According to r²SCAN, an In atom (bonded to 5 O; 3.08 Å from the defect) at an O vacancy (charge +2; the missing O was bonded to 3 In and 1 Ga; nearest metals Ga at 2.1 Å, In at 2.4 Å, In at 2.4 Å, In at 2.6 Å and In at 3.1 Å) in amorphous InGaZnO4 of low density (5.53 g/cm³) (remark: such values missed their lab check, which had only other elements; a learned potential made the glass) has a ¹¹⁵In NQCC (C_Q) of -214 MHz and an asymmetry η_Q of the quadrupole coupling tensor of 0.03.